Simulation summary

Task: estimate the HSE06 result for a Mg-for-Ga substitution in β-Ga2O3 (C2/m) (Q = +1, S = 1, Ga site, CN 6, avg. d(Ga–O) = 2.00 Å, ~C1).
Answer: total net spin on gallium atoms -0.04 electrons, total net spin on magnesium atoms -0.01 electrons and total net spin on oxygen atoms 2.05 electrons

Task: estimate the DD-PBE0 on HSE06 geometries result for a Zn-site vacancy in ZnGaInO4 (P2/m) (ordered Ga/Zn rows, net charge -1, S = 1/2 spin state, roughly Cs-symmetric) (remark: this charge is never the stable one).
Answer: total net spin on gallium atoms 0.00 electrons, total net spin on indium atoms -0.02 electrons, total net spin on oxygen atoms 1.02 electrons and total net spin on zinc atoms 0.00 electrons

Task: estimate the HSE06 result for the complex formed by a Ga-site vacancy and a Si-for-Ga substitution in GaN (q = +1, S = 3/2, approximately C1 symmetry) (remark: a state with opposed spins is lower; the ground state is unsure).
Answer: total net spin on gallium atoms -0.04 electrons, total net spin on nitrogen atoms 3.04 electrons and total net spin on silicon atoms 0.00 electrons